Computed values

## Hf$_3$Si$_2$ (space group P4/mbm, tetragonal), (100) surface plane, 17.4 Å thin film
HSE results
electron work function: 3.9 eV